Calculated properties

Q: What does B2GP-PLYP-D3(BJ)//ωB97X-D3(BJ) give for the dissociation of an isolated GeF2Br2 molecule into GeFBr2 and F⁻ upon capture of a free electron (remark: not checked against measurements)?
A: The thermochemical threshold at 0 K is 1.70 eV.